First-principles data

Within PBEsol, Sn3PbTe4 [#221] is found to have a formation energy of -0.31 eV/atom.
Within PBEsol, InGaN2 [#115] (-2.4% uniaxial strain along [001]) is found to have a mean strain normal to the load axis of 0.973 %.